Compound; System; Theory; Remark; Result
rutile-phase TiO₂ doped substitutionally with 1 Zn in place of Ti and interstitially with 2 H per 8 formula units; lowest-energy arrangement identified, zero stress, space group Cm (No. 8); DD-PBE0 on r2SCAN+rVV10 geometries; not checked against measurements; computed E_gap 3.8 eV
180° ferroelectric domain wall parallel to (010) in the polar orthorhombic (Pca2_1) phase of HfO₂; with the tetragonal pattern kept and the polar layers in register; r2SCAN+rVV10; not checked against measurements; "computed E_gap (of a single domain, on the supercell's k-mesh) 5.0 eV; computed E_gap (with the walls, on the supercell's k-mesh) 4.9 eV; VBM energy measured from the VBM of a single domain 0.14 eV; Ec − Ec(single domain) 0.02 eV"